First-principles data

Ni2HfSi2 [I4/mmm], (100) facet, thickness t = 9.3 Å by GGA-PBEsol → surface energy 2.5 J/m2
Th2S3-type Ti2O3, (001) facet, thickness t = 12.3 Å by GGA-PBEsol (remark: doubtful: it includes the strain energy of another functional's geometry) → surface energy 2.0 J/m2
1T'-TaTe2, (010) facet, thickness t = 3.6 Å by GGA-PBEsol → surface energy 0.6 J/m2
YGe3 [Cmcm], (001) facet, thickness t = 3.9 Å by GGA-PBEsol → surface energy 1.0 J/m2
Bi2In2Ni3 [C2/m], (001) facet, thickness t = 10.5 Å by r2SCAN+SOC (remark: doubtful: it includes the strain energy of another functional's geometry) → surface energy 0.5 J/m2
ordered BaGe0.5Si0.5 [Amm2], (010) facet, thickness t = 10.0 Å by AM05 (remark: doubtful: it includes the strain energy of another functional's geometry) → surface energy 0.9 J/m2
WMo [Pmm2], (010) surface, 20.0 Å film by PET-OMAD-S (machine-learned potential) → surface energy 3.2 J/m2
RuTiO4 [P-421m], (100) facet, thickness t = 9.3 Å by MACE-MPA-0 (machine-learned potential) → surface energy 0.9 J/m2
Ga2CS [R3m], (11-20) facet, thickness t = 7.0 Å by GGA-PBE → surface energy 1.0 J/m2
Sn2Ge2C [Cm], (010) facet, thickness t = 3.9 Å by r2SCAN meta-GGA (remark: doubtful: it includes the strain energy of another functional's geometry) → surface energy 0.5 J/m2
ordered Ta0.4Nb0.6N [C2], (100) facet, thickness t = 5.2 Å by GGA-PBE → surface energy 3.0 J/m2
Cu3Au [R-3m], (11-20) facet, thickness t = 5.4 Å by GGA-PBEsol → surface energy 1.5 J/m2
Sc2VN3 [P-3m1], (10-10) surface, 7.9 Å film by PET-OMat-S (machine-learned potential) → surface energy 2.1 J/m2
Al5P2As3 [R3m], (11-20) surface, 4.0 Å film by MACE-MPA-0+D3(BJ) (machine-learned potential) → surface energy 0.9 J/m2
zinc-blende GaN, (110) facet, thickness t = 6.4 Å by PET-OMat-S (machine-learned potential) → surface energy 1.7 J/m2
CoPtGeSi [P21], (001) surface, 11.0 Å film by MACE-MPA-0 (machine-learned potential) → surface energy 1.0 J/m2